Calculated properties

* GaMnFe2 (P4/mmm, No. 123): r²SCAN ratio of absorption cross-section to particle volume for a small sphere suspended in water at wavelengths of 400 to 700 nm 17 μm²/μm³, ratio of absorption cross-section to particle volume for a small sphere suspended in water at wavelengths of 700 to 1350 nm 3.8 μm²/μm³
* Zr2IrAu (Amm2): r²SCAN ratio of absorption cross-section to particle volume for a small sphere suspended in water at wavelengths of 400 to 700 nm 13 μm²/μm³, ratio of absorption cross-section to particle volume for a small sphere suspended in water at wavelengths of 700 to 1350 nm 5.2 μm²/μm³
* InCuYLi (F-43m, No. 216): r²SCAN ratio of absorption cross-section to particle volume for a small sphere suspended in water at wavelengths of 400 to 700 nm 13 μm²/μm³, ratio of absorption cross-section to particle volume for a small sphere suspended in water at wavelengths of 700 to 1350 nm 5.0 μm²/μm³
* Ga2Zn3Cu6 (C2/m, No. 12): r²SCAN ratio of absorption cross-section to particle volume for a small sphere suspended in water at wavelengths of 400 to 700 nm 15 μm²/μm³, ratio of absorption cross-section to particle volume for a small sphere suspended in water at wavelengths of 700 to 1350 nm 3.0 μm²/μm³
* Ni5CuGe2 (Pbam): r²SCAN ratio of absorption cross-section to particle volume for a small sphere suspended in water at wavelengths of 400 to 700 nm 19 μm²/μm³, ratio of absorption cross-section to particle volume for a small sphere suspended in water at wavelengths of 700 to 1350 nm 2.8 μm²/μm³
* Al2Co9Nb (P4/mmm, No. 123): r²SCAN ratio of absorption cross-section to particle volume for a small sphere suspended in water at wavelengths of 400 to 700 nm 12 μm²/μm³, ratio of absorption cross-section to particle volume for a small sphere suspended in water at wavelengths of 700 to 1350 nm 4.4 μm²/μm³
* SmOs2Si2 (I4/mmm): r²SCAN ratio of absorption cross-section to particle volume for a small sphere suspended in water at wavelengths of 400 to 700 nm 18 μm²/μm³, ratio of absorption cross-section to particle volume for a small sphere suspended in water at wavelengths of 700 to 1350 nm 8.9 μm²/μm³
* CoPt2 (P-3m1): r²SCAN ratio of absorption cross-section to particle volume for a small sphere suspended in water at wavelengths of 400 to 700 nm 12 μm²/μm³, ratio of absorption cross-section to particle volume for a small sphere suspended in water at wavelengths of 700 to 1350 nm 2.7 μm²/μm³
* YTe2 (Immm): r2SCAN+rVV10 ratio of absorption cross-section to particle volume for a small sphere suspended in water at wavelengths of 400 to 700 nm 13 μm²/μm³, ratio of absorption cross-section to particle volume for a small sphere suspended in water at wavelengths of 700 to 1350 nm 4.5 μm²/μm³
* HgY (Pm-3m, No. 221): r²SCAN ratio of absorption cross-section to particle volume for a small sphere suspended in water at wavelengths of 400 to 700 nm 16 μm²/μm³, ratio of absorption cross-section to particle volume for a small sphere suspended in water at wavelengths of 700 to 1350 nm 7.8 μm²/μm³
* Mo4V3Nb (P4/mmm, No. 123): r²SCAN ratio of absorption cross-section to particle volume for a small sphere suspended in water at wavelengths of 400 to 700 nm 10 μm²/μm³, ratio of absorption cross-section to particle volume for a small sphere suspended in water at wavelengths of 700 to 1350 nm 3.9 μm²/μm³
* Hf2Co3Si (P63/mmc): r²SCAN ratio of absorption cross-section to particle volume for a small sphere suspended in water at wavelengths of 400 to 700 nm 12 μm²/μm³, ratio of absorption cross-section to particle volume for a small sphere suspended in water at wavelengths of 700 to 1350 nm 3.8 μm²/μm³